According to harmonic transition-state theory on rev-vdW-DF2, the reaction SiH3CH3* → SiH2CH3* + H* on Si-terminated tetragonal WSi2(112) precovered with 6.4 Br per nm² (1.24 nm² cell) (remark: this method missed its lab check on clean surfaces' barriers; the surface itself rearranges; the layer has a lower arrangement that the search missed) has a log10 of the forward rate coefficient in s⁻¹ at 200 °C of 1.6, a log10 of the forward rate coefficient in s⁻¹ at 300 °C of 3.0 and a log10 of the forward rate coefficient in s⁻¹ at 400 °C of 4.0. According to HSE06 hybrid DFT, Au substituting for Si in 3C-SiC (F-43m) (3C polytype, charge -1, spin 1, about C3v symmetry, nucleus: C with 4 Si at 1.87 to 1.89 Å, 4.82 Å from the atom with the most spin, mean of 3 alike) (remark: the ground state is unsure) has an isotropic HFCC for ¹³C of 3.07 MHz, a dipolar part of the ¹³C hyperfine interaction, (A∥ − A_iso)/2 of 1.04 MHz, a Voronoi spin population of the atom of 0.017 electrons, an atomic s spin population ρs (PAW sphere) of 0.001 electrons and a net p-electron spin within the atom's projector augmented-wave sphere of 0.010 electrons.